| formula | system | theory | remark | min. Cu-Cu bond distance [Å] | largest bonded Cu–Cu distance [Å] | Cu(surface)-W(adsorbate) bond distance [Å] |
|---|---|---|---|---|---|---|
| adsorbate-free Cu(111) | surface Cu atom (bonded to 9 Cu, and to W of the adsorbate; 0.1 Å above the adsorbate-free surface's top heavy atom; one of 3 alike) beside the adsorbed product of the step WCl4* → WCl3* + Cl* (earlier: WCl5 dissociates at its bond to Cl), coverage 1.14 per nm² | r²SCAN+rVV10 | the product may have lower forms | 2.47 | 2.58 | 2.98 |